Computed values

compound & case & functional & zero-point vibrational energy [eV] \\
\hline
gaseous Ir(hfac)(CO)⁺ & doublet, cation of: carbonyl(hexafluoroacetylacetonato)iridium & ωB97X-D3(BJ) & 2.110 \\